First-principles data

With HSE06+D3, we obtain for Hf2Zr3S7Se3 [Cm] a cell volume per atom of 23.9 Å3/atom.